Si(111) with a full layer of H, one on each top Si atom, etch step (*Si)SiH2F + HF(g) → *SiH + SiH2F2(g) (HF breaking the last Si-Si back bond), 1.15 nm² surface cell
functional: r2SCAN+rVV10
zero-point correction to the activation barrier (from the adsorbed state): -0.11 eV
zero-point correction to the transition-state energy (relative to the separated reactants): -0.04 eV
zero-point correction to the adsorption energy before reaction: 0.06 eV
zero-point correction to the reaction energy (from the separated reactants to the separated products): 0.02 eV

otherwise H-covered 4H-SiC(000-1), reaction SiCl3CH3(g) → SiCl2CH3* + Cl* (dissociative adsorption) at two neighbouring top atoms (bare C and bare C), 0.98 nm² cell
functional: r2SCAN+rVV10
zero-point correction to the activation barrier (from the adsorbed state): -0.01 eV
zero-point correction to the transition-state energy (relative to the separated reactants): 0.00 eV
zero-point correction to the adsorption energy before reaction: 0.01 eV
zero-point correction to the reaction energy (from the separated reactants to the product): 0.06 eV

clean adatom-covered Ge(111)-(2×2) surface, reaction GeH4(g) → GeH3* + H* (dissociative adsorption; GeH3 goes to the Ge rest atom and H to the Ge adatom) at an adatom and the nearest rest atom (bare Ge and bare Ge), 1.66 nm² surface cell
functional: r2SCAN+rVV10
zero-point correction to the activation barrier (from the adsorbed state): -0.05 eV
zero-point correction to the transition-state energy (relative to the separated reactants): -0.04 eV
zero-point correction to the adsorption energy before reaction: 0.02 eV
zero-point correction to the reaction energy (from the separated reactants to the product): 0.02 eV

otherwise H-covered Si(001)-2×1, with one P atom just under the site, reaction Ge2H6(g) → GeH3* + GeH3* (dissociative adsorption) at the two atoms of one dimer (bare Si and bare Si), 2.36 nm² cell
functional: r2SCAN+rVV10
zero-point correction to the activation barrier (from the adsorbed state): -0.07 eV
zero-point correction to the transition-state energy (relative to the separated reactants): -0.05 eV
zero-point correction to the adsorption energy before reaction: 0.02 eV
zero-point correction to the reaction energy (from the separated reactants to the product): 0.03 eV

α-cristobalite SiO$_{2}$(101) at a single-silanol coverage of 4.9 groups/nm², etch step (*O)3SiF + HCl(g) + H2O(g) → (*O)2SiClF + *OH + H2O(g) (HCl breaking the Si-O back bond, with H2O as the proton's relay), 1.63 nm² surface cell
functional: r2SCAN+rVV10
remark: a lower adsorbed state, with the proton already passed, may exist
zero-point correction to the activation barrier (from the adsorbed state): 0.04 eV

hydrogen-passivated silicon (001) surface with 2×1 periodicity, reaction BCl3(g) + H* → BCl2* + HCl(g) (exchange with a surface group; the two bonds swap partners) at a surface Ge atom next to Ge, 2.36 nm² surface cell
functional: r2SCAN+rVV10
zero-point correction to the activation barrier (from the adsorbed state): -0.07 eV
zero-point correction to the transition-state energy (relative to the separated reactants): -0.06 eV
zero-point correction to the adsorption energy before reaction: 0.01 eV
zero-point correction to the reaction energy (from the separated reactants to the separated products): -0.04 eV

bare GaN(11$\bar{2}$0), reaction SiH4(g) → SiH3* + H* (dissociative adsorption; SiH3 goes to the N atom and H to the Ga atom) at two bonded surface atoms (bare Ga and bare N), 1.14 nm² surface cell
functional: r2SCAN+rVV10
zero-point correction to the activation barrier (from the adsorbed state): -0.02 eV
zero-point correction to the transition-state energy (relative to the separated reactants): 0.03 eV
zero-point correction to the adsorption energy before reaction: 0.05 eV
zero-point correction to the reaction energy (from the separated reactants to the product): 0.06 eV

hydroxylated anatase TiO$_{2}$(001) with 4.7 terminal OH/nm², reaction O-H* + ZnEt2 → O-ZnEt* + C2H6 (first ligand exchange), 1.28 nm² surface cell
functional: r2SCAN+rVV10
zero-point correction to the activation barrier (from the adsorbed state): -0.12 eV
zero-point correction to the transition-state energy (relative to the separated reactants): -0.11 eV
zero-point correction to the adsorption energy before reaction: 0.01 eV
zero-point correction to the reaction energy (from the separated reactants to the separated products): 0.00 eV

(0001) surface of β-Si$_{3}$N$_{4}$ terminated by F (6.0 nm⁻²) and NH (6.0 nm⁻²), etch step (*N)2(*NH)SiF + CHF3(g) → (*N)2SiF2···*NH(CHF2) (CHF3 adding across the Si-N back bond (to *NH)), 1.50 nm² surface cell
functional: r2SCAN+rVV10
zero-point correction to the activation barrier (from the adsorbed state): -0.02 eV
zero-point correction to the transition-state energy (relative to the separated reactants): 0.01 eV
zero-point correction to the adsorption energy before reaction: 0.03 eV
zero-point correction to the reaction energy (from the separated reactants to the product): 0.09 eV

(111) surface of aluminum carrying 0.9 I per nm² on the terrace, etch step *AlI + *I → AlI2(g) (the Al is an adatom, and takes I from the terrace), 1.10 nm² surface cell
functional: r2SCAN+rVV10
remark: the saddle may be that of another motion
zero-point correction to the activation barrier: 0.00 eV

adsorbate-free rutile-type SnO$_{2}$(110), ligand transfer O* + Hhfac → O-H* + hfac*, which hands hfac to a top Sn atom (originally bonded to 5 O), 1.29 nm² surface cell
functional: r2SCAN+rVV10
remark: sensitive to the slab's thickness
zero-point correction to the activation barrier (from the adsorbed state): -0.05 eV
zero-point correction to the transition-state energy (relative to the separated reactants): -0.04 eV
zero-point correction to the adsorption energy before reaction: 0.01 eV
zero-point correction to the reaction energy (from the separated reactants to the product): 0.00 eV

5-fold site on the GaF$_{3}$(01$\bar{1}$2) surface, ligand transfer F* + SiCl4 → Cl* + SiFCl3, which hands Cl to a top Ga atom (originally bonded to 5 F), 2.01 nm² surface cell
functional: r2SCAN+rVV10
zero-point correction to the activation barrier (from the adsorbed state): 0.00 eV
zero-point correction to the transition-state energy (relative to the separated reactants): 0.02 eV
zero-point correction to the adsorption energy before reaction: 0.02 eV
zero-point correction to the reaction energy (from the separated reactants to the separated products): 0.01 eV